First-principles data

When ScPt2O6 (P-31m) is calculated with r²SCAN, the calculated band gap including spin-orbit coupling is 0.00 eV.
We ran HSE on Ba6Sn2OS (Fm-3m) and found that its calculated band gap including spin-orbit coupling is 0.00 eV.